RuO(chd)* → RuO* + chd* on the Ru(0001) surface, chd: 1,3-cyclohexadiene / harmonic transition-state theory on rev-vdW-DF2 (remark: this method missed its lab check on barriers; an adsorbate's ring lies on the surface, and has nearly left its metal; the barrier may be too low, as DFT didn't follow the whole path) / log10 of the forward rate constant in s⁻¹ (200 °C): 3.5 / log10 of the forward rate constant in s⁻¹ (300 °C): 5.2 / log10 of the forward rate constant in s⁻¹ (400 °C): 6.4